{"compound": "Sn3S4", "space_group": "C2/m", "method": "r2SCAN+rVV10", "phonon thermal conductivity κph in the direction where it is highest, from the Boltzmann equation with r2SCAN at 300 K [W/(m·K)]": 2.20}
{"compound": "BaAu₆O₄", "space_group": "Fm-3m", "method": "DFT (r2SCAN)", "ρ [g cm⁻³]": 6.63, "ΔE vs. competing phases [meV atom⁻¹]": 320, "cohesive energy of the solid [eV atom⁻¹]": 3.50}
{"compound": "BaRh₃Ge₂", "space_group": "P6/mmm", "method": "DFT (r2SCAN)", "magnetic moment [Bohr magnetons per atom]": 0.00}
{"compound": "NaMg₄Ag₃Sb₄", "space_group": "P-43m", "method": "r2SCAN+rVV10", "E_f [eV atom⁻¹]": -0.30}
{"compound": "ZnNiP₂O₇", "space_group": "P2₁/c", "method": "r2SCAN+U", "mean atomic volume [Å³ per atom]": 10.8}
{"compound": "Zr₃SnO₈", "space_group": "Pc", "method": "G0W0@r2SCAN (with r2SCAN's spin-orbit coupling added)", "theoretical Eg^dir (G0W0+SOC) [eV]": 5.48, "theoretical ΔEg (direct minus fundamental, SOC-corrected G0W0) [eV]": 0.02}
{"compound": "LiWSbO₆", "space_group": "Pbcn", "method": "hybrid DFT (HSE06)", "theoretical bandgap energy [eV]": 3.20}
{"compound": "InVO₄", "space_group": "P2₁/m", "method": "r2SCAN+U", "bulk modulus B0 [GPa]": 121, "experimental value": "InVO4 (CrVO4-type, Cmcm): bulk modulus = 69 GPa"}
{"compound": "CaO2", "space_group": "I4/mmm", "method": "hybrid DFT (HSE06)", "ω_max(Γ) in HSE06 without LO-TO splitting [cm⁻¹]": 963}
{"compound": "Ag₂InAlTe₄", "space_group": "Pmn2₁", "method": "hybrid DFT (HSE06)", "theoretical direct band gap [eV]": 1.09}
{"compound": "Cu₂MgNb₂O₈", "space_group": "C2/m", "method": "r2SCAN+U", "theoretical direct band gap [eV]": 2.08, "theoretical E_gap with SO coupling [eV]": 2.05}
{"compound": "In2AlAsSe3", "space_group": "P2221", "method": "r2SCAN+rVV10", "bulk modulus B0 [GPa]": 40}
{"compound": "Sr2SbI", "space_group": "R-3m", "method": "r2SCAN+rVV10", "bulk modulus B0 [GPa]": 26}
{"compound": "Re₁₄RuOs", "space_group": "Amm2", "method": "DFT (r2SCAN)", "ρ [g cm⁻³]": 20.64, "ΔE vs. competing phases [meV atom⁻¹]": -4, "cohesive energy of the solid [eV atom⁻¹]": 7.54, "density of states at the Fermi level [per eV per atom]": 0.72}
{"compound": "Nb2O3F3", "space_group": "I213", "method": "DFT (r2SCAN)", "mean atomic volume [Å³ per atom]": 15.6}
{"compound": "Ag₂InGaTe₂Se₂", "space_group": "Pc", "method": "strained cells' stresses (r2SCAN)", "P-wave modulus (AMSET input) [GPa]": 68}
{"compound": "RaSiO₃", "space_group": "Pnma", "method": "DD-r2SCANH with spin-orbit coupling", "offset of the lowest direct gap above the band gap computed with DD-r²SCANH [eV]": 0.00}
{"compound": "BiIrTe", "space_group": "P213", "system": "(211) surface", "method": "r2SCAN+rVV10", "remark": "may be polar", "surface energy [J/m2]": 1.36}
{"compound": "Ga5As5H5I2BrCl2", "space_group": "Pmn21", "method": "an independent-particle absorption spectrum (r2SCAN, shifted to HSE06's gap)", "theoretical absorption onset relative to the band gap [eV]": 0.25, "birefringence at 589 nm": 0.330, "index of refraction at 589 nm": 2.50}
{"compound": "RhAlSi₆", "space_group": "R-3", "method": "DFT (r2SCAN)", "mean atomic volume [Å³ per atom]": 16.2}
{"compound": "Fe5Co2Ni", "space_group": "P4/mmm", "method": "DFT (r2SCAN)", "E_f [eV atom⁻¹]": -0.13}
{"compound": "OF₂", "space_group": "Aea2", "method": "r2SCAN+rVV10", "magnetic moment [Bohr magnetons per atom]": 0.00}
{"compound": "TlCoPO₄", "space_group": "P2₁", "system": "temperature: 300", "method": "Boltzmann equation in PET-OMat, on a structure that the potential relaxed and DFT didn't", "avg. phonon linewidth/frequency (300 K, BTE, ML potential) [%]": 8.83}
{"compound": "CaLaCo₂H₆(110)", "space_group": "Fm-3m", "method": "DFT (r2SCAN)", "workfunction [eV]": 3.19}